Simulation summary

Q: What does r²SCAN give for the (11-20) surface of Ca2PdGe3 (P6/mmm, No. 191) (terminated by half a layer of CaGe2 over CaPdGe)?
A: The work function is 3.72 eV.

Task: estimate the r²SCAN result for the (013) surface of BaSr2FeO5 (Immm, No. 71) (terminated by half a layer of FeO over O).
Answer: work function 3.70 eV

Q: What does r²SCAN give for the (110) surface of antiperovskite Fe4N (terminated by half a layer of Fe over Fe2N)?
A: The work function is 4.31 eV.

Task: estimate the r²SCAN result for the (011) surface of LaPtGa2Al (Imm2, No. 44) (terminated by half a layer of La over Al).
Answer: work function 3.01 eV

Q: What does r²SCAN give for the (101) surface of RuSn2 (I4/mcm) (ending in Sn over Ru)?
A: The work function is 4.50 eV.

Q: What does r²SCAN give for the (10-11) surface of SrHg3 (P6_3/mmc, No. 194) (terminated by 2 Hg over Sr)?
A: The work function is 3.53 eV.

Task: estimate the r²SCAN result for the (010) surface of CeOs2B2 (Fddd, No. 70) (terminated by B over CeOs2).
Answer: work function 3.97 eV

Task: estimate the r²SCAN result for the (0001) surface of YNi3Al9 (R32, No. 155) (terminated by 3 Al over 3 Ni).
Answer: work function 4.45 eV

Q: What does r²SCAN+rVV10 give for the (110) surface of rock salt ScSb (terminated by ScSb over ScSb)?
A: The work function is 4.26 eV.

Q: What does r²SCAN give for the (01-12) surface of Ti4C3N (R-3m, No. 166) (terminated by half a layer of CN over 2 Ti)?
A: The work function is 4.40 eV.

Task: estimate the r²SCAN result for the (100) surface of PuPd (Pnma) (ending in Pd over Pu).
Answer: work function 3.64 eV

Q: What does r²SCAN give for the (001) surface of Y3ScIn12 (P4/mmm, No. 123) (terminated by 2 In over ScIn)?
A: The work function is 4.25 eV.

Q: What does r²SCAN+rVV10 give for the (100) surface of La4Bi3 (I-43d, No. 220) (terminated by Bi over 2 La)?
A: The work function is 3.32 eV.

Q: What does r²SCAN give for the (001) surface of MnZr2Se4 (C2/m, No. 12) (terminated by Se over Zr)?
A: The work function is 4.06 eV.

Q: What does r²SCAN give for the (100) surface of L12 TaIr3 (Pm-3m, No. 221) (terminated by half a layer of Ir over TaIr)?
A: The work function is 4.56 eV.

Task: estimate the r²SCAN result for the (10-12) surface of Zr2TiC3 (P-3m1) (ending in Zr2TiC3 over Zr2TiC3).
Answer: work function 4.18 eV

Q: What does r²SCAN give for the (010) surface of Ba3Ag4Au2 (C2/m) (ending in Ba3Ag4Au2 over Ba3Ag4Au2)?
A: The work function is 2.96 eV.

Q: What does r²SCAN give for the (110) surface of Heusler Fe2TiSn (terminated by Fe2TiSn over Fe2TiSn)?
A: The work function is 4.46 eV.

Task: estimate the r²SCAN+rVV10 result for the (10-10) surface of SrAgBi (P6_3/mmc, No. 194) (terminated by half a layer of Sr over AgBi).
Answer: work function 2.24 eV

Q: What does r²SCAN+rVV10 give for the (110) surface of SrBi3 (Pm-3m, No. 221) (terminated by half a layer of Bi over SrBi)?
A: The work function is 3.96 eV.

Q: What does r²SCAN give for the (010) surface of Mn2Al9 (P2_1/c, No. 14) (terminated by Al over MnAl)?
A: The work function is 4.18 eV.

Q: What does r²SCAN give for the (101) surface of LaRh2Sn4 (Pnma, No. 62) (terminated by Sn over Sn, Sn and 2 La)?
A: The work function is 3.53 eV.

Q: What does r²SCAN give for the (10-10) surface of Hf2InN (P63/mmc) (ending in In (out of Hf2In) over 2 Hf (out of Hf2In) and 2 N)?
A: The work function is 3.71 eV.

Q: What does r²SCAN+rVV10 give for the (110) surface of La2Sb (I4/mmm, No. 139) (terminated by La over LaSb)?
A: The work function is 2.96 eV.

Task: estimate the r²SCAN result for the (001) surface of EuPdGa3 (Cmcm) (ending in half a plane of EuPdGa over 2 Ga).
Answer: work function 3.65 eV

Task: estimate the r²SCAN result for the (20-1) surface of Sr2ZnAl3 (Cm, No. 8) (terminated by Sr over Al and Zn).
Answer: work function 2.44 eV

Task: estimate the r²SCAN result for the (110) surface of ScFe4Al8 (I4/mmm, No. 139) (terminated by 2 Al over 2 Al and ScFe2).
Answer: work function 4.51 eV

Q: What does r²SCAN give for the (0001) surface of Ti2Co3Ga (P-3m1, No. 164) (terminated by Ga over Co)?
A: The work function is 4.91 eV.

Task: estimate the r²SCAN result for the (11-1) surface of ZrTaO4 (P2_1/c, No. 14) (terminated by O over ZrTaO2).
Answer: work function 3.58 eV

Task: estimate the r²SCAN result for the (110) surface of CaGa4 (C2/m, No. 12) (terminated by Ca over Ga).
Answer: work function 2.62 eV

Q: What does r²SCAN give for the (110) surface of Eu3Ag2 (P4/mbm, No. 127) (terminated by half a layer of Eu over Eu)?
A: The work function is 2.69 eV.

Task: estimate the r²SCAN result for the (101) surface of Fe5Si2B (I4/mcm, No. 140) (terminated by Fe over Si).
Answer: work function 4.31 eV